Calculated properties

crystal, case, theory, remark, log10(k_des/s⁻¹) at 200 °C, log10(k_des/s⁻¹) at 300 °C, log10(k_des/s⁻¹) at 400 °C
CH3CH2CH2CH3* on W(110), -, detailed balance with unit sticking on r2SCAN+rVV10//rev-vdW-DF2, the same calculation in rev-vdW-DF2 missed its lab check on binding energies, 9.6, 10.6, 11.3
N/Ti-terminated TiN(100) with adsorbed TiBr4, -, detailed balance with unit sticking on r2SCAN+rVV10//rev-vdW-DF2, the same calculation in rev-vdW-DF2 missed its lab check on binding energies, -27.4, -19.5, -14.0
SiBr4 adsorbed on Si-terminated Mo3Si(110), -, detailed balance with unit sticking on r2SCAN+rVV10//rev-vdW-DF2, the same calculation in rev-vdW-DF2 missed its lab check on binding energies, 10.0, 11.0, 11.7
SiH3N(CH3)2 adsorbed on Si-terminated IrSi(011) (axes b < a < c), -, detailed balance with unit sticking on optB88-vdW//rev-vdW-DF2, "the same calculation in rev-vdW-DF2 missed its lab check on binding energies; a pose with a barely broken bond is lower; some starts fell apart, so it may be short-lived", 2.9, 5.5, 7.2
HCl on the Si-terminated (111) surface of CoSi2, -, detailed balance with unit sticking on rev-vdW-DF2, this method missed its lab check on binding energies, 11.9, 12.2, 12.4
SiH4* on Si-terminated TiSi(210) (cell axes b < c < a), -, detailed balance with unit sticking on r2SCAN+rVV10//rev-vdW-DF2, the same calculation in rev-vdW-DF2 missed its lab check on binding energies, 4.1, 6.2, 7.6
CH3C(CH3)O* on Mo(110), -, detailed balance with unit sticking on optB88-vdW//rev-vdW-DF2, the same calculation in rev-vdW-DF2 missed its lab check on binding energies, -2.1, 1.4, 3.9
BH2Cl adsorbed on Cu(111), -, detailed balance with unit sticking on optB88-vdW//rev-vdW-DF2, the same calculation in rev-vdW-DF2 missed its lab check on binding energies, 7.3, 8.9, 10.0
SiF2 adspecies on the Si termination of C54 TiSi2(111), -, detailed balance with unit sticking on RPBE//rev-vdW-DF2, the same calculation in rev-vdW-DF2 missed its lab check on binding energies, 4.5, 6.5, 7.9
SiF2 on the Si-terminated (10-12) surface of NbSi2, -, detailed balance with unit sticking on optB88-vdW//rev-vdW-DF2, the same calculation in rev-vdW-DF2 missed its lab check on binding energies, -1.4, 1.7, 3.8
AlF2I adsorbed at the Al-terminated γ-TiAl(110) surface, -, detailed balance with unit sticking on rev-vdW-DF2, this method missed its lab check on binding energies, -6.0, -1.9, 0.9
C2H6 adsorbed on Al/Rh-terminated RhAl(110), -, detailed balance with unit sticking on optB88-vdW//rev-vdW-DF2, the same calculation in rev-vdW-DF2 missed its lab check on binding energies, 11.4, 11.7, 12.0
CH3Cl adsorbed on Co(0001), -, detailed balance with unit sticking on rev-vdW-DF2, this method missed its lab check on binding energies, 10.5, 11.2, 11.6
"SiCl3I on Ni-terminated δ-Ni2Si(100), axes b < a < c", -, detailed balance with unit sticking on r2SCAN+rVV10//rev-vdW-DF2, the same calculation in rev-vdW-DF2 missed its lab check on binding energies, 1.7, 4.3, 6.1
AlH2(N(CH3)2) adsorbed on Al-terminated θ-CuAl2(001), -, detailed balance with unit sticking on optB88-vdW//rev-vdW-DF2, "the same calculation in rev-vdW-DF2 missed its lab check on binding energies; some starts fell apart, so it may be short-lived", -5.6, -1.5, 1.3
AlI on the Al-terminated (110) surface of Al3Ti, -, detailed balance with unit sticking on RPBE//rev-vdW-DF2, the same calculation in rev-vdW-DF2 missed its lab check on binding energies, -2.9, 0.4, 2.7
CH3CCH* on Ru(10-15), -, detailed balance with unit sticking on optB88-vdW//rev-vdW-DF2, the same calculation in rev-vdW-DF2 missed its lab check on binding energies, -15.1, -9.5, -5.6
Ta(CH3O)5 on the Si-terminated (10-12) surface of TaSi2, -, detailed balance with unit sticking on rev-vdW-DF2, this method missed its lab check on binding energies, 3.9, 7.0, 9.1
SiHCl3 adsorbed on Si-terminated tetragonal MoSi2(112), -, detailed balance with unit sticking on r2SCAN+rVV10//rev-vdW-DF2, the same calculation in rev-vdW-DF2 missed its lab check on binding energies, 12.2, 12.7, 13.1
cyclo-CH2CH2CH2CHCH adsorption structure on Rh(211), -, detailed balance with unit sticking on rev-vdW-DF2, this method missed its lab check on binding energies, -2.3, 1.1, 3.4
"CH2CCH2 on Si-terminated MnP-type RhSi(011), axes b < a < c", -, detailed balance with unit sticking on optB88-vdW//rev-vdW-DF2, the same calculation in rev-vdW-DF2 missed its lab check on binding energies, -0.1, 3.1, 5.3
CH3C(CH2)OH adsorbed on Al/Co-terminated CoAl(110), -, detailed balance with unit sticking on optB88-vdW//rev-vdW-DF2, the same calculation in rev-vdW-DF2 missed its lab check on binding energies, 3.2, 5.9, 7.7
"1,3-cyclohexadiene/Ir(211) adsorption system", "chd: 1,3-cyclohexadiene", detailed balance with unit sticking on RPBE//rev-vdW-DF2, the same calculation in rev-vdW-DF2 missed its lab check on binding energies, -2.9, 0.7, 3.3
CH3C(CH2)OH* on Ni(111), -, detailed balance with unit sticking on optB88-vdW//rev-vdW-DF2, the same calculation in rev-vdW-DF2 missed its lab check on binding energies, 6.3, 8.2, 9.6